Simulation summary

According to r²SCAN molecular dynamics, one impact of a neutral 50 eV Ar atom on fluorinated monoclinic HfO2(-111), with 18.3 F per nm² (incident along the normal, aimed at a point 0.1 Å from the highest Hf atom, on a line that passes 0.54 Å from F 1.8 Å above the top and 0.10 Å from Hf at the top, slab at 0 K) (remark: not checked against measurements; one trajectory, not a mean) has an exit angle of the F ejected from the front (from the normal) of 46 degrees, a polar emission angle of reflected argon, measured from the target normal of 54 degrees and a change in flight direction of the Ar projectile on reflection of 126 degrees.